Simulation summary

When CsKLi2Cd2O4 (#8) is calculated with vdW-DF-C09, the CsLiCdO2–KLiCdO2 mixing energy (C2/m endmembers as reference) is 10.85 meV/atom.